Calculated properties

cesium indium chloride (Cs$_3$In$_2$Cl$_7$) (space group I4/mmm, tetragonal) | r2SCAN+rVV10 | nearest neighbours (In–Cl) 2.67 Å | nearest neighbours (Cs–Cl) 3.41 Å
LiMgCd6 (space group P-6m2) | r²SCAN | unscreened plasma energy of free electrons 6.78 eV | lowest plasmon 8.57 eV | plasmonic quality −ε1/ε2 at 633 nm 1.6 | sunlight absorbed by an opaque piece 18 % | daylight through a 10 nm film 16 % | width of hyperbolic range 0.00 eV